DFT results

Co2 Fe1(0001) surface in P-3m1, 12.3 Å slab | PET-OMat-S (machine-learned potential) | surface energy σ: 2.1 J m-2
C5 Nb1 Ta2 V2 in Immm | SevenNet-l3i5 (machine-learned potential) | compression modulus: 300 GPa
Bi2 Mn1 Te4 in R-3m, atomically thin sheet, layer count 1 | LDA | IP: 4.9 eV
Cu3 Ni1(11-20) surface in R-3m, 3.7 Å slab | r2SCAN (remark: doubtful) | electron work function: 4.4 eV
Ag1 Ni7 in Fm-3m | PBEsol | E_form: 0.1 eV atom⁻¹
Mo1 Re1 S2 Te2 in Imm2, point defect Bi_Re, 1 of 4 replaced | PBEsol | substitution energy: 2.4 eV
In3P2As in Imm2, (100) surface, 6.3 Å film | revPBE | electron affinity: 4.5 eV
C3 Hf4 N1 in Pm-3m, point defect Y_Hf (next to 4 C and 2 N), Y doping level: 25% | PBEsol+SOC | DOS within ~0.4 eV of EF: 0.144 states/eV per atom
In1 Sb1 Se3 in R3m, atomically thin sheet, layer count 2 | PBEsol+D3(BJ) (remark: doubtful) | electron affinity: 5.3 eV
ordered AlP0.5As0.5 in R3m, point defect Hg_Al (next to 1 As and 3 P), +4.5% biaxial strain in the (0001) plane (cubic {111}), 1 in 14 substituted | r2SCAN (remark: doubtful: it includes the strain energy of another functional's geometry) | substitution energy: 2.2 eV
Mg2SSe in P3m1 | revTPSS | computed Eg (direct): 3.026 eV
Cd1 Mg3 O6 Zn2 in P3m1, neutral point defect Cd_Zn (site 1 of 2), 36-atom cell, μi = μi(pure element) | r2SCAN+D3(BJ) (remark: doubtful: it includes the strain energy of another functional's geometry) | ΔEf: 1.0 eV
As2 Mg1 Si1, thin (11-20)-oriented layer, slab thickness of about 10 Å, surface indexed in the ordered cell | PBE | IP: 4.7 eV
W2Ni3Si Laves phase | r2SCAN | DOS within ~0.4 eV of EF: 0.879 states/eV per atom
L12-ordered Fe3Pt | PBE (remark: doubtful) | average electron speed at the Fermi level: 3.081 10⁵ m/s
Ir1 O4 Ti1 in P-42_1m, point defect In_Ti, 1 of 4 replaced | PBEsol | DOS within ~0.4 eV of EF: 0.384 states/eV per atom